compound  space group  case  method  surface formation energy [J/m2]
Ra2P  P-3m1  (0001) surface plane  r2SCAN+D4  0.23